DFT results

Formula  System  Functional  Remark  Result
otherwise clean GaN(10-10), with one Si atom in the nearest like top site that isn't bonded to the site  reaction NH3(g) + CH3* → NH2* + CH4(g) (exchange with a surface group; the molecule's H atom bonds to the surface group's C atom, and the rest of the molecule stays on the surface) at a surface Ga atom, a neighbouring N bears H, 1.32 nm² cell  r2SCAN+rVV10  its electronic state is in doubt  zero-point correction to the activation barrier (from the adsorbed state) -0.14 eV; zero-point correction to the transition-state energy (relative to the separated reactants) 0.00 eV
H-passivated InN(0001)  reaction Ga(C2H5)3(g) + H* → Ga(C2H5)2* + C2H6(g) (exchange with a surface group; the molecule's C atom bonds to the surface group's H atom, and the rest of the molecule stays on the surface) at a surface In atom, 75% H coverage of the top-layer atoms, lateral cell area 1.30 nm²  r2SCAN+rVV10  -  zero-point correction to the activation barrier (from the adsorbed state) 0.00 eV; zero-point correction to the transition-state energy (relative to the separated reactants) 0.01 eV; zero-point correction to the adsorption energy before reaction 0.01 eV; zero-point correction to the reaction energy (from the separated reactants to the separated products) 0.11 eV
pristine RuAl(110) surface  etch step CH3Cl(g) → CH3 (on 1 Al and 2 Ru) + Cl (on 2 Ru) (CH3Cl breaking its C-Cl bond), 1.00 nm^2 surface supercell  r2SCAN+rVV10  r2SCAN+rVV10's magnetism here may be an artefact  zero-point correction to the activation barrier (from the adsorbed state) -0.12 eV; zero-point correction to the transition-state energy (relative to the separated reactants) -0.09 eV; zero-point correction to the adsorption energy before reaction 0.03 eV
Ge(110), with one H on each top Ge atom  etch step (*Ge)(*GeH)Ge(OH)2 + H2O(g) → (*Ge)Ge(OH)3 + *GeH2 (H2O breaking the Ge-Ge chain bond; once the site has reacted with 1 H2O), 1.36 nm² cell  r2SCAN+rVV10  -  zero-point correction to the activation barrier (from the adsorbed state) -0.15 eV; zero-point correction to the transition-state energy (relative to the separated reactants) -0.05 eV; zero-point correction to the adsorption energy before reaction 0.1 eV; zero-point correction to the reaction energy (from the separated reactants to the product) 0.01 eV
F-Si(100) surface (2×1, 1 F on each dimer atom)  etch step (*Si)2(*SiF)SiF → the surface without it + SiF2(g) (SiF2 leaving, with its neighbour's F; doped with P; P in place of a subsurface Si, two bonds from the site), supercell cross-section 1.18 nm²  r2SCAN+rVV10  a state is metallic, and so sensitive to the k-mesh; the saddle may be that of another motion  zero-point correction to the activation barrier -0.12 eV
hydroxylated alpha-Al2O3 (0001) surface with 15.3 bridging OH groups per square nanometre  reaction O-H* + (O)2Al(OiPr)* → (O)3Al* + iPrOH (later ligand exchange; following O-H* + AlMe2(OiPr) → O-AlMe(OiPr)* + CH4 and then O-H* + O-AlMe(OiPr)* → (O)2Al(OiPr)* + CH4; the grafted Al is bonded to two O and one OH of the surface), periodic surface cell, 1.37 nm²  r2SCAN+rVV10  -  zero-point correction to the activation barrier -0.10 eV; zero-point correction to the reaction energy (to the separated products) -0.05 eV
α-cristobalite SiO2(101) with 4.9 F per nm²  ligand transfer F* + ZrCl4 → Cl* + ZrFCl3, which hands Cl to a top Si atom (originally bonded to 3 O and 1 F), 1.63 nm² cell  r2SCAN+rVV10  -  zero-point correction to the activation barrier (from the adsorbed state) -0.01 eV; zero-point correction to the transition-state energy (relative to the separated reactants) 0.00 eV; zero-point correction to the adsorption energy before reaction 0.01 eV; zero-point correction to the reaction energy (from the separated reactants to the separated products) -0.02 eV
bare β-Si3N4(0001)  reaction Ti(NMe2)3* → Ti(NMe2)2* + NMe2* (further dissociation; following Ti(NMe2)4 → Ti(NMe2)3* + NMe2*; the grafted Ti is bonded to three N of the surface), slab area 1.50 nm² per cell  r2SCAN+rVV10  the saddle may be that of another motion  zero-point correction to the activation barrier (from the start of the path) -0.04 eV